Computed values

| formula | space group | system | theory | remark | result |
|---|---|---|---|---|---|
| Ba7CaTa32O88 | P312 | - | r2SCAN meta-GGA | - | magnetization M 0.00 μB/atom |
| (100) ordered ZnTe0.8S0.2 surface | Imm2 | - | the study of adsorption in HSE06+D4 (starting from r2SCAN's structures) | - | adsorption energy E_ads of CO calculated using HSE06 with the D4 dispersion correction -0.41 eV |
| BaC4O4 | I4/mcm | - | r2SCAN+rVV10 | - | energy of the self-trapped hole level above the valence band maximum 1.24 eV; self-trapping energy EST of a hole 0.532 eV |
| (0001) PdTe2 surface | P-3m1 | - | r2SCAN meta-GGA | on (0001), next to Te | r2SCAN E_act for surface dissociation of H2S (gas-phase initial state) 0.90 eV; H2S dissociation barrier relative to the adsorbed molecule at the r2SCAN level 0.98 eV; energy of the H2S dissociation transition state with the r2SCAN functional 0.904 eV; adsorption energy ΔE_ads of H2S dissociated into neighboring fragments, calculated with r2SCAN 0.76 eV |
| chalcopyrite LiInTe2 | - | - | r2SCAN+rVV10 | - | volume 32.8 Å3/atom |
| TlMgF3 | P63/mmc | - | r2SCAN meta-GGA | - | magnetization M 0.00 μB/atom |
| Pt7InGe2 | I4/mmm | - | r2SCAN meta-GGA | - | ΔHf -0.44 eV per atom |
| CaMn2Bi2 | P21/m | - | r2SCAN+rVV10 | - | magnetization M 0.00 μB/atom |
| PdAu | I41/amd | - | r2SCAN meta-GGA | - | magnetization M 0.00 μB/atom |
| Tl4Si5O12 | C2/c | - | G0W0@r2SCAN | - | theoretical direct–fundamental quasiparticle gap difference (G₀W₀, electron–hole interaction neglected) 0.00 eV |
| (30-31) YRu3Si2 surface | P6/mmm | - | DFT (PBEsol) | - | work function φ 4.36 eV |
| Sc3Se | Pnma | (301) surface | r2SCAN meta-GGA | - | work function φ 3.06 eV |
| two-layer pseudowollastonite (CaSiO3) | C2/c | - | r2SCAN (on a learned potential's structures, which DFT didn't relax again where its forces were small, with any size correction from that potential's own relaxations) | - | lowest energy barrier for long-range migration of interstitial Cu 0.737 eV |
| CoO2 | C2/m | - | r2SCAN+U | - | largest site-resolved magnetic moment 0.88 μ_B; μ0M 0.00 T; FM stabilisation energy against the most favourable competing order -11 meV per magnetic atom |
| (100) ThCo2Al5 surface | Immm | treated as non-magnetic | r2SCAN meta-GGA | - | work function φ 4.38 eV |
| (001) Y7RhV8O32 surface | I-4 | - | r2SCAN meta-GGA | - | surface energy σ 0.55 J m⁻² |